Computed values

Calculations on Hg2STe [P4/mmm] (at 3 GPa) with GGA-PBE (remark: doubtful: it includes the strain energy of another functional's geometry) yield an enthalpy difference with respect to the P4/nmm structure of 33.40 meV atom⁻¹.